Relaxed structures from a DFT study of S at the (11-22)[1-100] symmetric tilt grain boundary in hcp Ru

They can include metastable forms and reference structures, such as a clean host or a free molecule. Learned potentials proposed many of the starting structures, and made any amorphous part.

A bicrystal and its third vector (Ru175S), relaxed in r2SCAN:
176
Lattice="9.3673 5.0477 0.0035 0 10.0955 0.0015 0.0074 0.0038 25.3721" pbc="T T T"
Ru 0.764 2.331 0
Ru 1.58 4.854 0.001
Ru 5.448 7.377 0
Ru 1.579 9.901 0
Ru 6.264 9.9 0.002
Ru 3.111 3.064 1.25
Ru 3.918 5.588 1.25
Ru 8.6 5.588 1.249
Ru 3.113 8.112 1.248
Ru 7.794 8.112 1.25
Ru 8.6 10.636 1.248
Ru 3.917 10.636 1.251
Ru 7.795 13.158 1.251
Ru 1.581 1.25 2.325
Ru 0.763 3.774 2.323
Ru 5.447 3.775 2.322
Ru 1.581 6.298 2.32
Ru 6.266 6.298 2.325
Ru 0.765 8.822 2.324
Ru 5.445 8.822 2.324
Ru 6.265 11.344 2.323
Ru 3.119 4.498 3.506
Ru 7.803 4.497 3.503
Ru 3.907 7.022 3.507
Ru 8.592 7.02 3.506
Ru 3.12 9.544 3.508
Ru 7.805 9.544 3.506
Ru 3.909 12.069 3.506
Ru 8.593 12.07 3.505
Ru 1.563 2.688 4.622
Ru 0.783 5.218 4.618
Ru 5.464 5.216 4.621
Ru 1.564 7.743 4.619
Ru 6.244 7.741 4.623
Ru 0.784 10.263 4.625
Ru 5.467 10.264 4.622
Ru 6.248 12.789 4.624
Ru 3.907 3.432 5.787
Ru 3.124 5.947 5.79
Ru 7.804 5.955 5.786
Ru 3.907 8.478 5.782
Ru 8.593 8.481 5.785
Ru 3.124 11.009 5.782
Ru 7.804 11.007 5.783
Ru 8.59 13.529 5.782
Ru 0.778 1.622 6.892
Ru 1.561 4.143 6.906
Ru 6.247 4.137 6.901
Ru 0.78 6.665 6.902
Ru 5.466 6.663 6.908
Ru 1.563 9.19 6.92
Ru 6.25 9.189 6.904
Ru 5.464 11.712 6.905
Ru 3.121 2.36 8.071
Ru 3.902 4.88 8.071
Ru 8.591 4.884 8.066
Ru 3.128 7.407 8.066
Ru 7.808 7.405 8.055
Ru 3.908 9.931 8.067
Ru 8.592 9.918 8.067
Ru 7.805 12.439 8.072
Ru 1.574 10.629 9.14
Ru 0.782 3.091 9.209
Ru 5.456 3.074 9.181
Ru 1.569 5.591 9.188
Ru 6.282 5.602 9.195
Ru 0.779 8.106 9.177
Ru 5.462 8.126 9.18
Ru 6.239 10.648 9.192
Ru 8.553 6.326 10.347
Ru 3.091 3.834 10.372
Ru 3.922 6.303 10.363
Ru 3.113 8.819 10.363
Ru 7.795 8.851 10.371
Ru 3.918 11.381 10.372
Ru 8.613 11.36 10.375
Ru 7.796 13.888 10.367
Ru 0.748 4.524 11.416
Ru 5.465 4.511 11.442
Ru 1.577 7.019 11.441
Ru 6.259 7.038 11.438
Ru 0.754 9.521 11.412
Ru 5.454 9.547 11.439
Ru 6.262 12.08 11.436
S 1.76 1.524 11.461
Ru 3.984 2.745 12.739
Ru 3.113 5.233 12.681
Ru 7.796 5.248 12.684
Ru 3.94 7.745 12.702
Ru 8.572 7.779 12.717
Ru 3.173 10.239 12.724
Ru 7.776 10.299 12.697
Ru 8.601 12.809 12.701
Ru 1.589 2.005 13.811
Ru 0.773 4.522 13.925
Ru 5.479 4.519 13.937
Ru 1.587 7.034 13.935
Ru 6.274 7.046 13.942
Ru 0.773 9.565 13.939
Ru 5.47 9.555 13.946
Ru 6.277 12.093 13.945
Ru 3.113 3.798 15.003
Ru 3.935 6.322 15.016
Ru 8.607 6.328 15.004
Ru 3.122 8.845 15.019
Ru 7.803 8.859 15.026
Ru 3.937 11.376 15.016
Ru 8.618 11.379 15.011
Ru 7.803 13.902 15.016
Ru 0.797 3.075 16.152
Ru 5.474 3.085 16.194
Ru 1.577 5.608 16.187
Ru 6.27 5.609 16.193
Ru 0.796 8.137 16.186
Ru 5.471 8.128 16.195
Ru 1.587 10.67 16.165
Ru 6.261 10.655 16.195
Ru 3.136 2.362 17.302
Ru 3.914 4.885 17.307
Ru 8.602 4.889 17.306
Ru 3.136 7.407 17.31
Ru 7.825 7.409 17.309
Ru 3.914 9.935 17.312
Ru 8.608 9.926 17.305
Ru 7.822 12.457 17.309
Ru 0.796 1.626 18.459
Ru 1.576 4.148 18.464
Ru 6.263 4.148 18.47
Ru 0.795 6.673 18.467
Ru 5.478 6.671 18.471
Ru 1.578 9.201 18.463
Ru 6.263 9.195 18.47
Ru 5.479 11.718 18.47
Ru 3.92 3.438 19.587
Ru 3.136 5.961 19.59
Ru 7.821 5.963 19.589
Ru 3.92 8.485 19.587
Ru 8.605 8.486 19.587
Ru 3.136 11.011 19.59
Ru 7.82 11.01 19.588
Ru 8.604 13.534 19.587
Ru 1.576 2.701 20.747
Ru 0.796 5.224 20.749
Ru 1.577 7.748 20.75
Ru 0.797 10.272 20.748
Ru 5.479 5.223 20.752
Ru 6.26 7.747 20.753
Ru 5.48 10.272 20.752
Ru 6.261 12.795 20.752
Ru 3.134 4.503 21.866
Ru 7.819 4.505 21.867
Ru 3.922 7.028 21.869
Ru 8.607 7.027 21.866
Ru 3.134 9.552 21.866
Ru 7.818 9.551 21.867
Ru 3.922 12.076 21.868
Ru 8.606 12.076 21.866
Ru 1.596 1.257 23.049
Ru 0.777 3.778 23.047
Ru 5.459 3.783 23.048
Ru 1.596 6.306 23.048
Ru 6.28 6.306 23.049
Ru 0.778 8.83 23.048
Ru 5.461 8.829 23.049
Ru 6.279 11.354 23.049
Ru 3.126 3.073 24.123
Ru 3.929 5.596 24.124
Ru 8.614 5.596 24.125
Ru 3.126 8.12 24.123
Ru 7.81 8.12 24.124
Ru 3.931 10.644 24.124
Ru 8.615 10.644 24.121
Ru 7.809 13.166 24.123
Ru 6.271 4.857 25.372
Ru 0.77 7.381 25.369
Ru 5.455 12.428 25.372
